12R-CrCs₂F₆Na / r2SCAN+U / mass per unit volume 4.46 g/cm³ / formation energy with respect to competing phases -42 meV per atom
Sb₂SrV₂ [I4/mmm] / r2SCAN / mass per unit volume 5.73 g/cm³ / formation energy with respect to competing phases 135 meV per atom / E_coh per atom 3.74 eV atom⁻¹ / density of states at the Fermi energy 0.46 per eV per atom
BMn₄Pt₄ [P4/mmm] / r2SCAN / mass per unit volume 13.40 g/cm³ / formation energy with respect to competing phases 209 meV per atom / E_coh per atom 5.12 eV atom⁻¹ / density of states at the Fermi energy 0.45 per eV per atom
YRh3Tl2 [P-3m1] / r2SCAN / mass per unit volume 12.33 g/cm³ / formation energy with respect to competing phases 21 meV per atom / E_coh per atom 4.48 eV atom⁻¹ / density of states at the Fermi energy 0.64 per eV per atom